First-principles data

## BCl₃ on Si(111) terminated by one Cl atom per surface Si atom, molecular adsorption, coverage 0.87 nm⁻²
r2SCAN+rVV10 results
closest nonbonded Cl···Cl contact between adsorbate and surface: 3.68 angstrom
largest B-Cl bond length change upon adsorption: 0.001 angstrom